VRh (space group P4/mmm), In substituting for Rh, 1 in 16 / SG4 / electronic density of states near the Fermi level (within about 0.4 eV): 1.004 states/eV per atom
ordered In₀.₂₅Ga₀.₇₅Te (space group P6₃mc), Sn_Ga (site 1 of 3), 1 in 18 / HSE06+D3(BJ) (remark: doubtful: it includes the strain energy of another functional's geometry) / substitutional energy: 1.29 eV
aluminium selenide (Al₂Se₃) (space group Cmc2₁) / LMBJ / hole effective mass (harmonic mean over directions): 0.888 m₀
intermetallic Ba₄CaAl₅Sn (space group P6̄m2), v_Ba⁰ (14-fold site), 33-atom cell, from the pure elements / BEEF-vdW (remark: doubtful: it includes the strain energy of another functional's geometry) / formation energy E_f: 1.65 eV
cubic strontium ferrate(IV), Sn_Fe, 1 in 7 / r²SCAN / electronic density of states near the Fermi level (within about 0.4 eV): 0.122 states/eV per atom / spin polarization ratio near the Fermi energy: 17.65 % / total spin moment per cell: 24 μB / highest spin moment of any atom: 3.305 μB
Sc₅Sb₄Bi (space group Immm), Scᵢ⁰, 30-atom cell, from the pure elements / MACE-MPA-0 (machine-learned potential) / formation energy E_f: 2.34 eV
copper(I) nitrate (CuNO₃) (space group R3̄c), Ag_Cu, 1 in 8 / MS1 / 50th-percentile optical transition energy: 1.502 eV
intermetallic RuCuAl₃ (space group I4mm) / MACE-MPA-0 (machine-learned potential) / enthalpy of formation: -0.43 eV atom⁻¹
AlB₃As₄ (space group R3m), (112̄0) surface plane, 3.5 Å film / r2SCAN+SOC / electron affinity χ: 3.98 eV
Ge₅Si (space group P2₁/m), (001) surface plane, 9.7 Å film, hydrogen-capped / r2SCAN+SOC / surface formation energy with respect to the bulk and H₂ molecules: 0.204 J m-2
tungsten tetraboride (WB₄) (space group P6₃/mmc) / SevenNet-l3i5 (machine-learned potential) / V/N: 8.5 Å3/atom
sodium cyanamide (Na₂CN₂) (space group C2/m), (100) surface plane, 14.2 Å film / r2SCAN+D3(BJ) / electron affinity χ: 1.30 eV
Ti3Se5Te (space group P31m) / HSE06+D3(BJ) / calculated energy band gap: 0.00 eV
HfNb6Mo2 (space group C2/m), (100) surface, 9.8 Å film / HSE / electronic density of states near the Fermi level (within about 0.2 eV): 0.869 states/eV per atom
NaAuPbTe2 (space group P-1) / HSE / calculated widest DOS gap near the Fermi level EF: 1.526 eV / calculated HOMO-LUMO energy gap ΔEHL: 1.526 eV
palladium silicide (Pd₂Si) (space group Fm3̄m), Al_Si, 1 in 8 / r2SCAN+SOC / substitutional energy: -0.33 eV
Ta₄AuC₂As (space group P6̄m2), (112̄0) surface plane, 8.1 Å film / HISS (remark: doubtful: it includes the strain energy of another functional's geometry) / surface energy γ: 2.70 J m-2
VPd2Au2 (space group I4/mmm), (110) surface, 3.9 Å film / r2SCAN+SOC / work function φ: 4.94 eV
ordered Ba₀.₅Sr₀.₅Te (space group R3m), (112̄0) surface plane, 4.7 Å film / PBEsol+D3(BJ) / valence band maximum below the vacuum level: 4.09 eV
Bi₂O₂BrI (space group P4mm), 2D sheet, 1 layer / r²SCAN (remark: doubtful) / electron affinity χ: 4.86 eV
barium osmium fluoride BaOsF₆ (space group R3̄m), Ca_Ba, 1 in 4 / r²SCAN / total spin moment per cell: 8 μB / highest spin moment of any atom: 1.208 μB
gold silver bismuth selenide AuAgBiSe₃ (space group P2₁/m), (010) surface plane, 6.1 Å film / PET-OMAD-S (machine-learned potential) / surface energy γ: 0.31 J m-2
intermetallic Ru₅RhPt₂ (space group P3m1), (112̄0) surface plane, 5.4 Å film / r2SCAN+SOC / electronic density of states near the Fermi level (within about 0.2 eV): 1.376 states/eV per atom
ordered In₀.₇₅Al₀.₂₅N (space group Pm), v_In⁰ (site 6 of 6), 32-atom cell, from the pure elements / r²SCAN / formation energy E_f: 6.16 eV
intermetallic EuGa (space group C2/m), (001) surface plane, 10.5 Å film / GGA-PBEsol / ⟨dNN⟩: 2.902 angstrom / film thickness (nucleus to nucleus): 8.663 angstrom / minimum interatomic distance: 2.627 angstrom
SnGe7Se7Te (space group Pmm2), neutral Se vacancy (site 4 of 5), 32-atom cell / r²SCAN (remark: doubtful: the cells may differ in a second way, such as a distortion that only some of them made, so their differences needn't come from the stated change) / largest displacement of a host atom: 2.780 angstrom
NbRuGe (space group P-6m2) / r²SCAN / electronic density of states near the Fermi level (within about 0.2 eV): 0.468 states/eV per atom / ⟨vF⟩: 6.025 10⁵ m/s
lanthanum platinum indium germanide La₂Pt₃InGe₄ (space group P4̄m2), Ge_Pt⁰ (5-fold site), 30-atom cell / HSEsol / electronic density of states near the Fermi level (within about 0.4 eV): 0.229 states/eV per atom
barium gadolinium chloride BaGdCl₅ (space group C2/c), v_Cl⁰ (site 1 of 3), 28-atom cell / HSE / calculated widest DOS gap near the Fermi level EF: 4.895 eV / calculated HOMO-LUMO energy gap ΔEHL: 0.192 eV / total spin moment per cell: 29 μB / highest spin moment of any atom: 7.147 μB
Y₄N₂STe₂ (space group C2/m), (110) surface plane, 11.1 Å film / r²SCAN / surface energy γ: 0.78 J m-2
ordered AlP₀.₅As₀.₅ (space group I4̄2d), (110) surface plane, 9.8 Å film / HISS / valence band maximum below the vacuum level: 6.32 eV
FeRh2In (space group Fm-3m) / vdW-DF-cx / magnetic moment per atom: 1.06 μB per atom